First-principles data

hybrid DFT (HSE06) predicts that NaTl5Ag4S10 (I-4) has a computed band gap with spin-orbit coupling of 0.65 eV.